Calculated properties

MgZn₆Se₆Te (space group R3m) by r2SCAN meta-GGA => hole effective mass (harmonic mean over directions) 0.464 m_e
InSbCl₆ (space group P312) by BEEF-vdW => hole effective mass (harmonic mean over directions) 3.351 m_e, modulus of rigidity (Hill average) 4.74 GPa, Hill-averaged Young's modulus 12.65 GPa, C11 31.16 GPa, C12 14.84 GPa